Computed values

Ba3Cd2MgO6 (C2, no. 5) by CAM-B3LYP → cell volume per atom 19 Å3/atom